Simulation summary

Compound & Symmetry & Functional & Mixing energy relative to Ta and Ti in the Im-3m structure [meV per atom] \\
\hline
Ta-Ti compound Ta$_{3}$Ti & Fm-3m & EAM (force field) & 107.9 \\